amorphous Al2O3 with 7.2 OH per nm², reaction O-H* + Ru(tmm)(CO)3 → O-Ru(CO)3(tmm·H)* (Ru(tmm)(CO)3 = tricarbonyl(trimethylenemethane)ruthenium), 1.11 nm² cell / optB88-vdW//r2SCAN+rVV10 (remark: r2SCAN+rVV10 missed its lab check on barriers; a lower path may exist; one patch of a glass that a learned potential made; the slab has a lower form) / transition-state energy relative to the adsorbed state 0.96 eV / saddle-point energy relative to the isolated reactants 0.05 eV
diamond cubic Si, C_i-Ga_Si pair, total magnetization (μB): 0 for q = +1, 1 for q = 0, metastable minimum for q = +1 / DFT-r2SCAN (remark: one charge would lose its carrier to a band; such barriers missed their lab check, and real ones can be far lower) / E_b,p (classical, CC diagram, q = 0 before capture) 0.36 eV / ΔE_b for h⁺ capture (Marcus), initial charge state 0 0.40 eV
β-Si3N4 [P63/m], Si on N's site next to a vacancy of N, on the N site with 3 Si neighbours at a mean 1.73 Å and the N site with 3 Si neighbours at a mean 1.74 Å, net spin 1 μB at charge +3 and 0 μB at charge +2 / HISS (remark: the pair isn't bound at some charges) / ΔQ (+3/+2) 1.36 amu^½ Å / peak atomic displacement for the +3/+2 charge-state pair 0.15 Å
clean TiN(100), surface Ti atom (bonded to 5 N, and to O of the adsorbate; 0.1 Å below the adsorbate-free surface's top heavy atom; one of 2 alike) beside intact adsorbed tBuCOOH, 0.86 nm⁻² coverage / r2SCAN ΔSCF on r2SCAN+rVV10 geometries (remark: its lab check passed, but had no case like this; at best metastable, as a reacted form is lower) / E_B(Ti 2p3/2) − E_B(substrate Ti 2p3/2) 0.10 eV / initial-state contribution to the Ti 2p3/2 core-level shift relative to the substrate peak 0.18 eV / Ti 2p3/2 final-state shift vs. the substrate line -0.08 eV
perovskite SrTiO3, (110) film at +3% biaxial strain, space group Cc / DFT-PBEsol (remark: not checked against measurements) / E(strained) − E(stress-free) 89.5 meV per formula unit / mean biaxial stress (negative if compressive) 7.5 GPa
CH3O adsorbate layer on the Si termination of TiSi(210) (axis convention b < c < a), supercell area of 0.97 nm² / r2SCAN+rVV10//rev-vdW-DF2 (remark: not checked against measurements; the surface itself rearranges; at best metastable in rev-vdW-DF2) / mean formation energy per adsorbate at 12.3 per nm², referenced to CH4(g), H2O(g) and H2(g) 0.68 eV
ferroelectric t-BaTiO3(001) (P4mm) between (001)-oriented iron plates with no voltage across them, monodomain ferroelectric of 17 cation planes with BaO terminations, bcc iron epitaxially strained to it, atomically sharp interfaces / LDA on r2SCAN+rVV10 geometries (remark: the same calculation in r2SCAN+rVV10 missed its lab check; sensitive to the k-mesh; carriers spilled into the film in r2SCAN+rVV10, so barriers and fields reflect a pinned band edge, not the interface; includes any change in the interface's bonding) / ferroelectric modulation of the electron barrier height (polarisation away from minus towards the electrode) 0.01 eV
hydrogen-covered AlN(0001), reaction H(g) + H* → H2(g) (abstraction by a radical) at a surface Al atom, 0.75 ML H coverage, 1.00 nm² surface cell / ωB97M-V//r2SCAN+rVV10 (remark: r2SCAN+rVV10 missed its lab check on barriers; no saddle was found) / E_a,overall incl. desorption (largest energy increase from any state to a later one) 0.43 eV
orthorhombic Pca2₁ HfO2, (111) orientation, -3% biaxial strain, uniform P reversal, SA pathway (O across the cation planes) via Pbcm / r2SCAN+rVV10 (remark: not checked against measurements) / polarization reversal barrier 137.5 meV per formula unit / spontaneous polarization P_s (half the switched charge along c) 65.4 μC cm⁻² / spontaneous polarization P_s perpendicular to the film plane 39.5 μC cm⁻²
surface reaction Hf(NH)I_ads → HfNI_ads + H_ads on HfN(100), Hf/N termination / harmonic transition-state theory on r2SCAN+rVV10//rev-vdW-DF2 (remark: the same calculation in rev-vdW-DF2 missed its lab check on barriers; the program warned about an electronic state; the barrier may be too low, as DFT didn't follow the whole path) / base-10 logarithm of the forward reaction rate constant in s⁻¹ at 200 °C 2.3 / base-10 logarithm of the forward reaction rate constant in s⁻¹ at 300 °C 4.1 / base-10 logarithm of the forward reaction rate constant in s⁻¹ at 400 °C 5.4 / lg(k_rev/s⁻¹) at 300 °C, site-normalised, unit coverages 5.5
H-terminated Si0.5Ge0.5(100)-(2×1) with one H per dimer atom, etch step (*Ge)(*GeH)(*Si)SiF + HF(g) → (*Ge)(*GeH)SiF2 + *SiH (HF breaking the Si-Si back bond), initial coordination shell of Si: F at 1.61 Å, Si at 2.36 Å, two Ge at 2.40 and 2.46 Å, rupture of the 2.36 Å bond, supercell area 1.22 nm² / RPBE//r2SCAN+rVV10 (remark: r2SCAN+rVV10 missed its lab check on barriers; one random arrangement of the alloy) / ΔE‡ relative to the adsorbed reactants 1.59 eV / ΔE_TS vs. isolated reactants 1.53 eV / backward activation energy E_a,b 2.03 eV
gas-phase dissociative electron attachment e⁻ + TiF(NMe2) → TiF⁻ + NMe2 / r2SCAN-D4//ωB97X-D3(BJ) (remark: not checked against measurements) / thermochemical threshold E_th(0 K) 2.76 eV
NiSi2 [Fm-3m], free-standing 0.62 nm thick (111) film, 6 atomic planes, both sides ending in Si 0.78 Å above the adjacent Ni plane as cut, ordered N overlayer adsorbed on the upper side at 8 atoms nm⁻², current in the [10-1] direction at 300 K / RPBE on rescaled r2SCAN geometries (remark: not checked against measurements) / G_ball/W 3.43 G₀/nm / Sharvin conductance per unit area 0.420 ×10¹⁵ S/m² / ballistic conductance per area normalized to the bulk value 0.706 / conductivity relative to bulk at the same constant relaxation time 0.409
glassy InGaZnO4, O atom (bonded to 1 In, 1 Ga and 1 Zn; 3.02 Å from the defect) at interstitial H (charge -1; as H on metal; nearest metals Zn at 1.7 Å, In at 2.1 Å, Zn at 2.9 Å, Ga at 3.0 Å and In at 3.2 Å) / DFT-r2SCAN (remark: not checked against measurements; a learned potential made the glass; usually not the lowest form at this charge; includes a lasting rearrangement of the glass; without the cell's charged background, about 0.2 eV higher per unit of positive charge; with the core hole its sign may differ) / O 1s XPS binding energy shift (initial-state approximation) referenced to the mean of all O sites in the defect-free film -0.54 eV / O 1s binding energy shift in the initial-state approximation, relative to the same atom without the defect -0.12 eV
amorphous In-Ga-Zn-O (In:Ga:Zn = 1:3:6), O atom (neighbours Ga at 1.87 Å (which has 4 O), Zn at 2.07 Å (4 O), Zn at 2.07 Å (4 O), In at 2.24 Å (5 O)), quenched, defect-free, sample ID 3, 1 eV broadening applied, energy calibrant: measured ZnO peak / r2SCAN with half a core hole (remark: such values missed their lab check; a learned potential made the glass) / onset energy of the oxygen K-edge NEXAFS spectrum at the 0.25 Mb level 532.04 eV / intensity-weighted mean energy of the O K-edge absorption (528–548 eV) 538.95 eV / O K-edge NEXAFS peak position (1st of 3) 534.7 eV / E_peak (O K-edge XAS, 2nd of 3 peaks) 537.5 eV / energy of the 3rd of 3 absorption maxima at the oxygen K edge 543.8 eV
Hf0.5Zr0.5O2 in the tetragonal P42/nmc structure with Zn replacing 3.12% of the cations, charge-balanced by vacancies on 1.56% of the O sites, 0% biaxial strain relative to the polar phase's (001) plane, lowest-energy orientation for this phase, one Zr16Hf15ZnO63 SQS cell / r2SCAN+rVV10 (remark: not checked against measurements) / calculated electronic band gap (counting any defect levels) 4.5 eV
formation of surface-bound Al(Me-amd) and CH3CH(CH2)CH3 species from adsorbed Al(CH3CH(CH2)CH3)(Me-amd) on the Al/Co-terminated CoAl(110) facet, Me-amd: N,N'-dimethylacetamidinate / r2SCAN+rVV10//rev-vdW-DF2 (remark: this method puts whole depositions too far uphill; the slab's lower magnetic state isn't used) / reaction energy E_rxn, non-interacting separate adsorbates -0.29 eV
Ge6Rh7Sc4 [Im-3m], crystal structure from r2SCAN / HSE06 + Boltzmann transport with a constant mean free path (remark: the same calculation in r2SCAN missed its lab check) / apparent charge-carrier density from the modulus of the mean Hall constant at 295 K 1.82 ×10²² cm⁻³ / μ_H/λ at 295 K (mean free path λ in nm) 1.50 cm2/V·s
the gas-phase ion-pair formation e⁻ + Hdmpd → CH3CCHC(CH2)CH3⁺ (rearranged) + CH3⁻ + e⁻, parent molecule: 2,4-dimethyl-1,3-pentadiene / PBE0-D3(BJ)//ωB97X-D3(BJ) (remark: not checked against measurements) / thermochemical threshold E_th(0 K) 9.87 eV
H substituting for Se in free-standing monolayer InSe / DFT-HSE06 (remark: such sites, shapes and spins missed their lab check) / net magnetic moment from spin at q = +1 0.0 Bohr magnetons / nearest-neighbor H–In distance in charge state +1 2.02 Å / net atomic charge of H from Bader analysis, charge state +1 -0.46 e / net magnetic moment from spin at q = 0 1 Bohr magnetons / nearest-neighbor H–In distance in charge state 0 1.88 Å / net atomic charge of H from Bader analysis, charge state 0 -0.43 e
bare W(110) surface, C atom (in C4H10Ga; bonded to 2 H, C and Ga) of reacted GaEt3 (split into C4H10Ga (on W) and C2H5 (on W)), 0.88 nm⁻² coverage / RPBE ΔSCF on r2SCAN+rVV10 geometries (remark: not checked against measurements; other products may be lower) / core-level C 1s binding-energy shift (relative to C bonded to 2 H, C and Ga in gaseous GaEt3, after adding the adsorbate-free surface's work function) -1.07 eV
bare Co(0001) surface, Si atom (in C2H6Si; bonded to 2 C, and to 2 Co of the surface) of the adsorbed product of the step SiMe3* → SiMe2* + Me* (earlier: SiMe3(NMe2) dissociates at its bond to NMe2), 1.19 nm⁻² coverage / r2SCAN ΔSCF on r2SCAN+rVV10 geometries (remark: not checked against measurements; the product may have lower forms) / core-level Si 2p3/2 binding-energy shift (relative to Si bonded to N and 3 C in gaseous SiMe3(NMe2), after adding the adsorbate-free surface's work function) -1.77 eV / initial-state part of the Si 2p3/2 shift (relative to Si bonded to N and 3 C in gaseous SiMe3(NMe2), after adding the adsorbate-free surface's work function) 1.64 eV / final-state (screening) part of the Si 2p3/2 shift (relative to Si bonded to N and 3 C in gaseous SiMe3(NMe2), after adding the adsorbate-free surface's work function) -3.41 eV
gas-phase reaction Bi(NMe2)3 + H2O → Bi(NMe2)2(OH) + HNMe2 / r2SCAN-D4//PBE0-D3(BJ) (remark: not checked against measurements) / ΔH_rxn at 298 K -30.8 kJ/mol
NbPbS2 [P63/mmc], crystal structure from r2SCAN / r2SCAN + Boltzmann transport with a constant mean free path (remark: not checked against measurements) / three-axis average of the transverse orbital MR at a field-mean free path product of 100 T nm 1.1 % / three-axis average of the transverse orbital MR at a field-mean free path product of 1000 T nm 18 % / longitudinal orbital MR (three-axis average, field × mean free path = 100 T nm) 0.53 % / longitudinal orbital MR (three-axis average, field × mean free path = 1000 T nm) 5.1 %
one vanadium atom on an unsupported, defect-free monolayer of 1T-SnS2, at the top of the penetration barrier / r2SCAN+rVV10 / structural deformation energy of the sheet 6.72 eV
gaseous MoO(OMe)⁺, triplet, cation of: methoxooxomolybdenum / ωB97M-V//ωB97X-D3(BJ) (remark: the singlet is spin-contaminated, so the true gap is probably about twice this) / electronic energy difference (singlet minus triplet) 0.32 eV
amorphous SiO2 film surface with an areal OH density of 4.1/nm², reaction [C2H3O2]* + Hf(NEtMe)4 → NEtMe* + [C2H3O2]Hf(NEtMe)3 (Hf(NEtMe)4 = tetrakis(ethylmethylamido)hafnium) at a full inhibitor layer of acetic acid (bound by AcOH + OH* → C2H3O2* + H2O; 3.4 per nm²), surface cell area 1.45 nm² / optB88-vdW//r2SCAN+rVV10 (remark: not checked against measurements; one patch of a glass that a learned potential made; the slab has a lower form) / reaction energy with the products still adsorbed, referenced to the separated reactants -1.87 eV / overall reaction energy, separated reactants to separated products -0.66 eV
substrate-free MoS2 monolayer with sulfur vacancies on 1/16 of its top-face S sites and adsorbed H2O, associative (non-dissociative) adsorption at 0.72 nm⁻² / r2SCAN+rVV10 (remark: not checked against measurements) / adsorption energy E_ads (negative = exothermic) -0.22 eV
gaseous Ga2(mmp)2(Me)4 in the saturated vapor over solid Ga2(mmp)2(Me)4, molecular crystal, space group P21/c, 2 formula units per primitive cell, hypothetical packing copied from the In analogue / PBE0-D4//rev-vdW-DF2 (remark: the same calculation in rev-vdW-DF2 missed its lab check on differences between like compounds; melting and decomposition are ignored; this method overstates metal-organics' vapor pressures, on average over tenfold) / mole fraction at the temperature giving a vapor pressure of 1 Torr 1
reaction SiCl2N(CH3)2* → N(CH3)2* + SiCl2* on Si-terminated PtSi(011) (axes b < a < c) / harmonic transition-state theory on RPBE//rev-vdW-DF2 / base-10 logarithm of the forward reaction rate constant in s⁻¹ at 200 °C 4.3 / base-10 logarithm of the forward reaction rate constant in s⁻¹ at 300 °C 5.9 / base-10 logarithm of the forward reaction rate constant in s⁻¹ at 400 °C 7.0 / lg(k_rev/s⁻¹) at 300 °C, site-normalised, unit coverages 3.1
fragmentation of surface-bound Mo(HCl)(NH)Cl into surface-bound Mo(NH)Cl and HCl on the (001) face of beta-Mo2N terminated by molybdenum and nitrogen / r2SCAN+rVV10//rev-vdW-DF2 (remark: the same calculation in rev-vdW-DF2 missed its lab check; only an estimate, as no saddle converged) / activation energy from the adsorbed reactant 0.03 eV
gas-phase ion-pair formation e⁻ + n-C3F7OCF=CF2 → CF3CFCF2OCFCF2⁺ (rearranged) + F⁻ + e⁻, parent molecule: perfluoro(propyl vinyl ether) / PBE0-D3(BJ)//ωB97X-D3(BJ) (remark: not checked against measurements; a ground state's spin is unsure) / thermochemical threshold E_th(0 K) 10.71 eV